At the r2SCAN level, ZrNbMn2 (P4/mmm) shows a Nb–Mn nearest-neighbor distance of 2.68 Å and a Zr–Mn nearest-neighbor distance of 2.99 Å.

At the r2SCAN+U level, CoGeIrO6 (No. 163) shows a number of 3d electrons per cobalt atom in filled states of 7.1, a cobalt 3d band centre (filled states only, valence band top at zero) of -2.94 eV, a number of 4s electrons per germanium atom in filled states of 0.6, a germanium 4s band centre (filled states only, valence band top at zero) of -8.04 eV, a number of 4p electrons per germanium atom in filled states of 0.8 and a germanium 4p band centre (filled states only, valence band top at zero) of -5.67 eV.

According to HSE06, lanthanum hafnium selenide (LaHfSe3) (No. 12) has a size of the largest magnetic moment inside any hafnium atomic sphere of 0.22 μB.

At the r2SCAN+rVV10 level, AuSbSe3 (No. 12) shows an average Au Bader charge of 0.16 e, an average Sb Bader charge of 1.02 e and an average Se Bader charge of -0.39 e.